Calculated properties

[transition-state theory on r2SCAN+rVV10] OH-covered a-SiO2 with 4.1 OH nm⁻², reaction O-SiHCl2* + H2O → O-SiHCl(OH)* + HCl (co-reactant's ligand exchange; following O-H* + SiHCl3 → O-SiHCl2* + HCl; the grafted Si is bonded to one O of the surface), surface supercell of 1.45 nm² (remark: this method missed its lab check on barriers; one patch of a glass that a learned potential made): log10 of the rate constant of crossing the barrier in s⁻¹ (from the adsorbed state, 300 °C) = 6.4, log10 of the rate constant of crossing the barrier in s⁻¹ (from the adsorbed state, 400 °C) = 7.1
[G0W0@r2SCAN + r2SCAN relaxation energies] alpha-Al2O3, Cr_{i} center (remark: a lower state may be missing; less sure for a partly filled d or f shell; the host's gap may be too narrow; not converged with the cell's size; not checked against measurements): transition level above valence band (+1/0) = 7.92 eV
[r2SCAN+rVV10] H-adsorbed NiSi(010) (10.6 atoms/nm² on the bare surface, Pnma setting with b shortest), cell area 1.13 nm² (remark: a rebuilt layer, which a real surface needn't reach; the starting surface has a lower form): number of broken back bonds in the cell = 4
[PBEsol ΔSCF on r2SCAN+rVV10 geometries] clean TiN(100), C atom (bonded to 3 H and Ga, and to Ti of the surface) of intact adsorbed GaMe3, adsorbed at an areal density of 0.86/nm² (remark: not checked against measurements; the hole is probably overscreened in this small cell): core-level C 1s binding-energy shift (relative to C bonded to 3 H and Ga in gaseous GaMe3, after adding the adsorbate-free surface's work function) = -2.24 eV
[transition-state theory on optB88-vdW//r2SCAN+rVV10] NH2/NH-terminated amorphous Si3N4 (4.3 NH2/nm², 4.3 NH/nm²), reaction N-H* + HfCl4 → N-HfCl3* + HCl at a full inhibitor layer of 2,2,6,6-tetramethyl-3,5-heptanedione (enol) (bound by Hthd + NH2* → C11H19O2* + NH3; 1.7 per nm²), 10 Pa gas pressure, 1.16 nm² cell (remark: not checked against measurements; a higher saddle may lie on the way; its edge-sharing tetrahedra may be unusually reactive; one patch of a glass that a learned potential made; the slab has a lower form; with estimated vibrations): log10 of the net rate per site in s⁻¹, ignoring competing reactions (150 °C) = -28.4, log10 of the net rate per site in s⁻¹, ignoring competing reactions (250 °C) = -23.4, log10 of the net rate per site in s⁻¹, ignoring competing reactions (350 °C) = -19.9
[transition-state theory on optB88-vdW//r2SCAN+rVV10 (no better than guessing on published processes)] bare W(110) versus amorphous Si3N4 with 4.3 NH2 and 4.3 NH per nm², initial uptake of Mo(CO)6 after the inhibitor 2,2,6,6-tetramethyl-3,5-heptanedione (enol) (100 Pa; a layer with a one-molecule gap in each cell wherever it stays), precursor at 10 Pa (remark: r2SCAN+rVV10 missed its lab check on sticking probabilities; first steps on ideal surfaces, not a film's selectivity; one patch of a glass that a learned potential made; the slab has a lower form; this approach missed its lab check on selectivity; uptake on W(110) may be too high): log10 of the uptake rate on W(110) over that on Si3N4 (150 °C) = 9.7, log10 of the uptake rate on W(110) over that on Si3N4 (250 °C) = 8.7, log10 of the uptake rate on W(110) over that on Si3N4 (350 °C) = 8.0
[PBE0-D3(BJ)] gas-phase reaction PMe2(SMe) → PMe2 + SMe: P-S distance to the leaving ligand in the reactant = 2.112 Å, total Wiberg-Mayer bond order to the leaving ligand = 0.98, relaxed force constant of the bond that breaks = 230 N/m, Bader charge on the leaving ligand in the reactant = -0.39 e, electronic dissociation energy to unrelaxed fragments = 290 kJ/mol
[HSE06] Sc2Rh5GaB2 in P4/mbm, r2SCAN structure: ballistic conductance per area (across the (001) plane) = 0.290 ×10¹⁵ S/m², ballistic conductance per area (across the (100) plane) = 0.199 ×10¹⁵ S/m², ballistic conductance per area (across the (110) plane) = 0.181 ×10¹⁵ S/m², ballistic conductance per area (across the (101) plane) = 0.286 ×10¹⁵ S/m², ballistic conductance per area (across the (111) plane) = 0.282 ×10¹⁵ S/m²
[r2SCAN+rVV10] XeF2 on Ir(111) precovered with 0.25 ML O in fcc sites, (2×2) cell, coverage 0.98 per nm², reacted: split into Xe (on Ir) and 2 × F (on Ir), 2 Xe-F bonds opened (remark: not checked against measurements; other products may be lower): reactive adsorption energy from the gas (negative if exothermic) = -4.50 eV
[r2SCAN on r2SCAN+rVV10 geometries] H⁺ attached to O at the 180° (100) DW in polar o-phase HfO2 (Pca2_1), tetragonal mode preserved across the wall, polar layers in registry, charge state +1, defect at (0.25, 0.25, 0.25) in the nonpolar parent cell, 4-fold coordinated O site, one defect per 51 Å² of wall, wall motion with O remaining inside its cation tetrahedron (remark: not checked against measurements; depends on the cell's width): barrier for the same area of wall without the defect = 0.321 eV
[optB86b-vdW on r2SCAN geometries] Ta2N in P-31m, vacancy-assisted Ru migration, substitutional on the Ta site, paired with V_Ta (remark: not checked against measurements): solute-vacancy binding energy (positive if they attract) = 0.55 eV
[PBEsol (partly with r2SCAN force constants) + T-matrix and Boltzmann transport] zinc-blende GaP in F-43m, As_{P} center, charge-neutral (remark: the same calculation in r2SCAN missed its lab check): lattice thermal conductivity at 300 K (1e17 defects/cm³) = 96.8 W/(m K), lattice thermal conductivity at 300 K (1e18 defects/cm³) = 95.9 W/(m K), lattice thermal conductivity at 300 K (1e19 defects/cm³) = 88.3 W/(m K), lattice thermal conductivity at 300 K (1e20 defects/cm³) = 60.3 W/(m K), lattice thermal conductivity at 300 K (1e21 defects/cm³) = 29.1 W/(m K)
[transition-state theory on r2SCAN+rVV10] ruthenium (0001) surface with an ordered (2×2) oxygen adlayer in hcp hollows at 1/4 monolayer coverage, reaction Ru(EtCp)2 → C14H17Ru* + H* (by C-H scission, with the H going to the surface's O; Ru(EtCp)2 = bis(ethylcyclopentadienyl)ruthenium), 10 Pa gas pressure, 1.01 nm² cell (remark: this method missed its lab check on sticking probabilities; a higher saddle may lie on the way; crowded by its periodic images; the saddle covers only part of the step; with estimated vibrations): log10 of the prefactor of the reaction from the adsorbed state in s⁻¹ (250 °C) = 13.1, log10 of the rate constant of the reaction from the adsorbed state in s⁻¹ (250 °C) = 7.6
[LAK on r2SCAN geometries] a-InGaZnO4 obtained at a quenching rate of 270 K ps⁻¹, O atom (bonded to 3 In; 3.15 Å from the defect) at an O vacancy (charge +2; the missing O was bonded to 1 In, 1 Ga and 1 Zn; nearest metals In at 1.9 Å, Zn at 2.0 Å, Ga at 2.5 Å, Ga at 3.1 Å and Ga at 3.3 Å) (remark: such values missed their lab check; a learned potential made the glass): quadrupole coupling C_Q of ¹⁷O = 3.42 MHz
[RPBE ΔSCF on r2SCAN+rVV10 geometries] pristine Cu(111), C atom (in CH3O; bonded to 3 H and O) of reacted Ge(OMe)4 (split into C3H9GeO3 (on Cu) and CH3O (on Cu)), adsorbed at an areal density of 1.14/nm² (remark: its lab check passed, but had no case like this; other products may be lower): core-level C 1s binding energy (from the Fermi level, calibrated to one measured line) = 285.81 eV
[harmonic transition-state theory on r2SCAN+rVV10//rev-vdW-DF2] splitting of chemisorbed CHNH2 into adsorbed CNH2 and a hydrogen adatom on Al-terminated Al3Ti(110) (remark: the same calculation in rev-vdW-DF2 missed its lab check on barriers): log10 of the forward rate constant in s⁻¹ (200 °C) = 8.0, log10 of the forward rate constant in s⁻¹ (300 °C) = 9.0, log10 of the forward rate constant in s⁻¹ (400 °C) = 9.6, log10 of the backward rate constant in s⁻¹ (300 °C, per site at unit coverages) = 9.4